DFT results

With SevenNet-0 (machine-learned potential), we obtain for rock-salt GdAs an E$_{form}$ of -1.5 eV/atom. In the lab, it shows a formation enthalpy of -74.4 kcal/mol, or -1.61 eV/atom (NaCl structure).
Calculations on ordered Zr$_{0.25}$Hf$_{0.75}$O$_2$ in Cm, monoclinic with SevenNet-l3i5 (machine-learned potential) yield an E$_{form}$ of -3.5 eV/atom.
With PET-OMat-S (machine-learned potential), we obtain for ordered RbGe$_{0.5}$Sn$_{0.5}$I$_{0.5}$Br$_{2.5}$ in Pmmm, orthorhombic an E$_{form}$ of -1.2 eV/atom.
Calculations on SiC in R3m with MACE-MPA-0 (machine-learned potential) yield an E$_{form}$ of 0.4 eV/atom. Experimentally, SiC (cubic, beta, F-43m) has a formation enthalpy of -65.3 kJ/mol (298.15 K).
Calculations on NbMoN$_2$ in P$\bar{6}$m2, hexagonal with PET-MAD-S 1.6 (machine-learned potential) yield an E$_{form}$ of -0.8 eV/atom.
Calculations on Eu6Os8Zn15 in Fm-3m with PBE+U yield an E$_{form}$ of 0.1 eV/atom.
With PBE, we obtain for KSnF$_3$ in Pm$\bar{3}$m, cubic an E$_{form}$ of -2.4 eV/atom.
Calculations on LiBiCr$_4$O$_8$ in I$\bar{4}$m2, tetragonal with PW91 (remark: doubtful: it includes the strain energy of another functional's geometry) yield an E$_{form}$ of -2.0 eV/atom.
With r2SCAN, we obtain for ordered PbSn$_{0.5}$Ge$_{0.5}$S$_3$ in Amm2, orthorhombic (remark: doubtful: it includes the strain energy of another functional's geometry) an E$_{form}$ of -0.5 eV/atom.
With PW91, we obtain for Pb2BiTaO6 in Fm-3m an E$_{form}$ of -1.7 eV/atom.
Calculations on AuAlBr$_4$ in R$\bar{3}$m, rhombohedral with PBE+D3 yield an E$_{form}$ of -0.5 eV/atom.
Calculations on a sheet of HfTiSe2Te2 with AM05 yield an E$_{form}$ of -1.0 eV/atom.
With SevenNet-l3i5 (machine-learned potential), we obtain for ordered Sn$_{0.25}$Ge$_{0.75}$Te in Pm, monoclinic (remark: doubtful: it includes the strain energy of another functional's geometry) an E$_{form}$ of -0.1 eV/atom.
Calculations on YAlS3 in R32 with MACE-MPA-0+D3(BJ) (machine-learned potential) yield an E$_{form}$ of -1.6 eV/atom.
Calculations on ordered Cd$_{0.4}$Hg$_{0.4}$Zn$_{0.2}$Te in Imm2, orthorhombic with PBE+D3 yield an E$_{form}$ of -0.3 eV/atom.
Calculations on Ge$_5$C$_7$ in Cm, monoclinic with r2SCAN (remark: doubtful: it includes the strain energy of another functional's geometry) yield an E$_{form}$ of 0.8 eV/atom.
With LDA, we obtain for SnHf$_2$O$_6$ in C2, monoclinic (remark: doubtful: it includes the strain energy of another functional's geometry) an E$_{form}$ of -2.8 eV/atom.
With LDA, we obtain for MgAl2O4 in R3m (remark: doubtful: it includes the strain energy of another functional's geometry) an E$_{form}$ of -3.3 eV/atom. Experimentally, MgAl2O4 (spinel, Fd-3m) has a formation enthalpy of -2303.6 kJ/mol (298 K).
With LDA, we obtain for Sr$_2$AgAuP$_2$ in P$\bar{6}$m2, hexagonal an E$_{form}$ of -0.9 eV/atom.
With PBE, we obtain for SnPbS2 in Fd-3m an E$_{form}$ of -0.5 eV/atom.
With LDA, we obtain for Nb$_6$AlP in Pm$\bar{3}$, cubic an E$_{form}$ of -0.3 eV/atom.
Calculations on ordered In$_{0.6}$Ga$_{0.4}$ in C2/m, monoclinic with LDA (remark: doubtful: it includes the strain energy of another functional's geometry) yield an E$_{form}$ of 0.1 eV/atom.
Calculations on RuCoInAl in P4mm, tetragonal with TPSS (remark: doubtful: it includes the strain energy of another functional's geometry) yield an E$_{form}$ of -0.2 eV/atom.
With PET-OMat-S (machine-learned potential), we obtain for α-GeTe an E$_{form}$ of -0.1 eV/atom. Experimentally, it has a formation enthalpy of -7.8 kcal/mol (298 K).
Calculations on Na6NP in P-6m2 with PBE yield an E$_{form}$ of 0.0 eV/atom.
Calculations on LiLaBr$_4$ in R$\bar{3}$m, rhombohedral with vdW-DF-C09 yield an E$_{form}$ of -1.9 eV/atom.
Calculations on Zn$_2$LaTaN$_4$ in I$\bar{4}$m2, tetragonal with PET-OMat-S (machine-learned potential) yield an E$_{form}$ of -0.5 eV/atom.
Calculations on CsScV$_2$O$_7$ in Pmc2$_1$, orthorhombic with PBE+U yield an E$_{form}$ of -2.7 eV/atom.
Calculations on AsCl$_3$ in P2$_1$2$_1$2$_1$, orthorhombic with r2SCAN+D3(BJ) yield an E$_{form}$ of -0.9 eV/atom.
With PBE, we obtain for ordered Ta$_{0.25}$Nb$_{0.75}$N in C2, monoclinic (remark: doubtful: it includes the strain energy of another functional's geometry) an E$_{form}$ of -1.1 eV/atom.
Calculations on GeSi2C2Sn in P3m1 with r2SCAN (remark: doubtful: it includes the strain energy of another functional's geometry) yield an E$_{form}$ of 0.4 eV/atom.
Calculations on ordered SrTi$_{0.5}$Hf$_{0.5}$O$_3$ in I4/m, tetragonal with LAK (remark: doubtful: it includes the strain energy of another functional's geometry) yield an E$_{form}$ of -3.6 eV/atom.